With ωB97M-V//ωB97X-D3(BJ), we obtain for the gas-phase protolysis Pt(CH3O)Cl(CO)2 + CH3OH → Pt(CH3O)2(CO)2 + HCl (remark: this method missed its lab check on activation energies; a lower saddle may exist) an enthalpy of the singlet transition state for step 1 of 2 relative to the separated reactants at 298 K of 51.1 kJ mol⁻¹.